Calculated properties

- InGaZnO4 (amorphous, low density, 4.75 g/cm³), O atom (of a hydroxyl; neighbours Ga at 1.89 Å (which has 4 O), Zn at 2.02 Å (4 O); H at 0.966 Å; 0.97 Å from the defect) at an O vacancy holding two H (charge +2; as one H on metal and a hydroxyl; the missing O was bonded to 2 In and 1 Zn; nearest metals In at 2.0 Å, Zn at 2.5 Å, Zn at 2.8 Å, Zn at 3.7 Å and Ga at 4.0 Å): r2SCAN ΔSCF (remark: a learned potential made the glass; includes a lasting rearrangement of the glass; without the cell's charged background, about 0.2 eV higher per unit of positive charge) core-level O 1s binding-energy shift (relative to its element's mean in the defect-free film) 1.91 eV